{"formula": "cubic ordered Mg0.25Cd0.75Ag", "sg": "Im-3m", "xc": "r2SCAN meta-GGA", "magnetic moment per atom [μB/atom]": 0.00}
{"formula": "tetragonal Sc2CuN", "sg": "P4/mmm", "xc": "r2SCAN meta-GGA", "bulk modulus B0 [GPa]": 138}
{"formula": "rutile tantalum(IV) oxide", "xc": "r2SCAN, for the best-conducting or the mean polarisation", "lowest plasmon resonance energy (max-conductivity or avg. polarization) [eV]": 3.44}
{"formula": "monoclinic HfV3O8", "sg": "Pc", "xc": "r2SCAN+U", "enthalpy of formation [eV/atom]": -2.77}
{"formula": "rhombohedral NaSnTe2", "sg": "R-3m", "xc": "r2SCAN+rVV10", "bulk modulus B0 [GPa]": 34}
{"formula": "Sc2PdAg", "sg": "Fm-3m", "xc": "DFT (PBEsol)", "calculated density [g/cm^3]": 6.89, "density of states at the Fermi energy [per eV per atom]": 0.79}
{"formula": "CuHgCdInS4", "sg": "I-4", "xc": "r2SCAN+rVV10", "enthalpy of formation [eV/atom]": -0.56}
{"formula": "trigonal Be2HgP2(01-13) surface", "sg": "P-3m1", "xc": "r2SCAN+rVV10", "surface energy γ [J/m2]": 0.48}
{"formula": "monoclinic nickelic oxide", "sg": "C2/m", "case": "temperature: 300", "xc": "Boltzmann equation in PET-OMat, on a structure that the potential relaxed and DFT didn't", "average phonon broadening relative to mode frequency at 300 K from the BTE with a machine-learning force field [%]": 1.68, "coherence fraction κC/κL at 300 K (MLIP, BTE) [%]": 2.89, "four-phonon scattering rate normalized to the total rate for heat-carrying phonons at 300 K (BTE with MLP force constants) [%]": 2.4, "phonon MFP at 50% of cumulative κL at 300 K from the Boltzmann transport equation with an MLIP [nm]": 19.9}
{"formula": "rhombohedral Hf3Mo", "sg": "R-3m", "xc": "r2SCAN meta-GGA", "root mean square Fermi velocity [10⁵ m/s]": 4.01, "plasma frequency along the a axis [eV]": 5.38, "plasma energy along the b direction [eV]": 5.38, "intraband plasma frequency for c-axis polarisation [eV]": 6.25}
{"formula": "rutile HfO2", "sg": "P42/mnm", "xc": "HSE06 hybrid DFT", "enthalpy of formation [eV/atom]": -3.60, "measured": "HfO2 (hafnia): formation enthalpy = -1113 kJ/mol, or -3.8457 eV/atom (298.15 K)"}
{"formula": "monoclinic RbTlGa2Te3(131) surface", "sg": "P2/m", "xc": "r2SCAN+rVV10", "VBM depth below vacuum [eV]": 4.41}